First-principles data

BiZrCl6 (space group I4/m) by r2SCAN+D4 => density 3.72 g/cm³, energy above competing phases 70 meV/atom
cubic Laves phase CaPt2 by r²SCAN => volume 18.7 Å³/atom
F3FrMg (space group Pm-3m) by r²SCAN => density 6.53 g/cm³, energy above competing phases 99 meV/atom
CaMgN4Zr2 (space group R3m) by HSE06 => calculated least direct gap 2.31 eV
LiMoO3 (space group R3c) by r²SCAN => least plasma energy over polarisations 4.39 eV, share of sunlight that a flat surface absorbs 49 %, plasmonic quality −ε1/ε2 at 633 nm 0.70, reflectance at 633 nm 34 %, transmittance of daylight through a film 10 nm thick 93 %, contrast of the reflectance between polarisations at 633 nm 45 points
NiTi2S4 (space group Fd-3m) by r²SCAN => energy of formation -1.34 eV/atom
Nb2O12Ti3Zn (space group Cmmm) by r2SCAN with independent particles and HSE06's gap, at long wavelengths => long-wave birefringence by independent particles 0.216, long-wave refractive index by independent particles 2.39
LuCuZnAl (space group F-43m) by PBEsol => resistivity at 300 K of a square wire 8 nm wide 19.6 μΩ cm
CoFeScSi2 (space group I-4m2) by r²SCAN => calculated band gap 0.00 eV
BLa3O6 (space group Cmc21) by HSE06 => calculated least direct gap 3.85 eV
KLiBe2F6 (space group I41/a) by r2SCAN, on the structure from r2SCAN+rVV10 => electronic permittivity in r2SCAN 1.78
FKMoO3 (space group P21/m) by HSE06 => volume 16.2 Å³/atom
I5KSn2 (space group I4/mcm) by r2SCAN+rVV10 => density 5.01 g/cm³, energy above competing phases 4 meV/atom, cohesive energy 2.70 eV/atom
CaSnSiO5 (space group C2/c) by r²SCAN => density 4.52 g/cm³, energy above competing phases -3 meV/atom, cohesive energy 5.78 eV/atom; vs experiment: density = 4.3 g/cm³ (malayaite)
O6Sc3Y (space group Ia-3), temperature: 300 by Boltzmann equation in PET-MAD, on a structure that the potential relaxed and DFT didn't => mean width of the phonons, as a share of their frequency, at 300 K by the Boltzmann equation in a learned potential 1.7 %, share of the lattice thermal conductivity that is tunnelling between modes at 300 K by the Boltzmann equation in a learned potential 12 %, share of the heat-carrying phonons' scattering that is by four-phonon collisions at 300 K by the Boltzmann equation in a learned potential 2 %
Cl2Hg3 (space group C2/m) by r2SCAN+rVV10 => energy of formation -0.57 eV/atom